At the ωB97M-V//r²SCAN+rVV10 level, the reaction O-SiH2(NHtBu)* + H2O → O-SiH2(OH)* + tBuNH2 (co-reactant's ligand exchange; following O-H* + SiH2(NHtBu)2 → O-SiH2(NHtBu)* + tBuNH2; the grafted Si is bonded to one O of the surface) on amorphous SiO<sub>2</sub> surface bearing 4.1 OH groups per nm² (surface supercell of 1.45 nm²) (remark: r2SCAN+rVV10 missed its lab check on barriers; a higher saddle may lie on the way; one patch of a glass that a learned potential made) shows an activation barrier from the adsorbed state of 0.27 eV, a transition state energy with respect to the isolated reactants of -0.15 eV and a max(E<sub>j</sub> − E<sub>i</sub>) over all states i and later states j of the reaction path, including the desorbed state of 0.27 eV.

According to r²SCAN+rVV10, the reaction Si2H6(g) → Si2H5* + H* (dissociative adsorption) at the two atoms of one dimer (bare Si and bare Si) on Si(001)-(2×1):Br surface, apart from the reacting sites (surface supercell of 2.36 nm²) (remark: this method missed its lab check on barriers) has an activation barrier from the adsorbed state of 0.17 eV, a transition state energy with respect to the isolated reactants of -0.43 eV, a reverse activation energy of 2.02 eV and an overall reaction barrier, maximum energy rise from any state to a subsequent state of 0.17 eV.